Q: What does DFT (r2SCAN) give for Rh (fcc) sigma-9 (114)[1-10] symmetric tilt boundary containing Cu (replacing rhodium 0.7 Å from the grain-boundary plane, one solute atom for every 1.23 nm²) (remark: this method missed its lab check)?
A: The segregation energy from a substitutional site in bulk Rh (negative if bound) is -0.19 eV.

Q: What does DFT (PBEsol) give for interfacial Ti in the Rh(111)/Ta-TaN(0001) coincidence interface (Ta-terminated TaN, WC structure type) (1 solute per 1.00 nm², 16:13 surface unit cell match, twist angle 13.9°, TaN strain 1.5% and 1.5%) (remark: not checked against measurements; an idealized interface, with no sites tried inside the TaN)?
A: The segregation energy from a substitutional site in bulk Rh (negative if bound) (most stable site) is 0.13 eV.

Q: What does DFT (r2SCAN) give for interfacial Co in the Rh(111)/N-TiN(111) coincidence interface (N-terminated TiN) (solute at the most open of the Rh sites, 1.00 nm² of interface per solute, matching 16:13 surface unit cells, rotated 13.9°, TiN at -0.4% and -0.4% strain) (remark: not checked against measurements; an idealized interface, with no sites tried inside the TiN)?
A: The segregation energy from a substitutional site in bulk Rh (negative if bound) is -0.10 eV.

Q: What does DFT (PBEsol) give for aluminum at the coincidence interface of rhodium (111) with silicon-terminated 3C-SiC(111) (1 solute per 0.75 nm², 4:3 surface unit cell match, twist angle 30°, SiC strain 0.7% and 0.7%) (remark: not checked against measurements; an idealized interface, with no sites tried inside the SiC)?
A: The segregation energy from a substitutional site in bulk Rh (negative if bound) (most stable site) is -0.08 eV.

Task: estimate the DFT (r2SCAN) result for tin at the coincidence-lattice interface of rhodium (111) with the aluminum-terminated (0001) face of α-phase Al<sub>2</sub>O<sub>3</sub> (Rh replaced by a solute atom 3.2 Å from the interface, coverage one solute per 0.75 nm², 3 and 1 surface cells matched, relative rotation 30°, Al<sub>2</sub>O<sub>3</sub> strained -2.2% and -2.2%) (remark: not checked against measurements; an idealized interface, with no sites tried inside the Al2O3; the cell's two interfaces act on each other across the thin layer; a lower structure may exist; a lower, rearranged form isn't counted; the host has moments that may be an artifact).
Answer: segregation energy from a substitutional site in bulk Rh (negative if bound) -0.23 eV

Q: What does DFT (r2SCAN) give for W at the Rh(111)/β-Si<sub>3</sub>N<sub>4</sub>(0001) coincidence interface (Rh replaced by a solute atom 0.9 Å from the interface, coverage one solute per 1.56 nm², 25 and 3 surface cells matched, relative rotation 30°, Si<sub>3</sub>N<sub>4</sub> strained 2% and 2%) (remark: not checked against measurements; an idealized interface, with no sites tried inside the Si3N4)?
A: The segregation energy from a substitutional site in bulk Rh (negative if bound) is -0.20 eV.

Task: estimate the rev-vdW-DF2 result for interfacial F in the Rh(111)/two-layer graphene coincidence supercell (solute coverage of one atom per 0.81 nm², surface unit cells matched 13:16, relative rotation 13.9°, -1.6% and -1.6% strain on graphene) (remark: not checked against measurements; an idealized interface, with no sites tried inside the graphene).
Answer: segregation energy from a substitutional site in bulk Rh (negative if bound) (most stable site) -3.06 eV

Task: estimate the DFT (r2SCAN) result for S segregated to the coincidence interface between Rh(111) and N-terminated wurtzite AlN(000-1) (Rh replaced by a solute atom 2.5 Å from the interface, coverage one solute per 0.75 nm², 4 and 3 surface cells matched, relative rotation 30°, AlN strained -0.1% and -0.1%) (remark: not checked against measurements; an idealized interface, with no sites tried inside the AlN).
Answer: segregation energy from a substitutional site in bulk Rh (negative if bound) -0.42 eV

Q: What does DFT (r2SCAN) give for Cl at the coincidence interface of Rh(111) with O-terminated α-quartz SiO2(0001) (substituting on the most compressed Rh site, one solute atom per 0.81 nm², matched at 13:4 surface cells, rotated by 13.9°, SiO2 strained by -1.5% and -1.5%) (remark: not checked against measurements; an idealized interface, with no sites tried inside the SiO2; a lower, rearranged form isn't counted)?
A: The segregation energy from a substitutional site in bulk Rh (negative if bound) is -1.44 eV.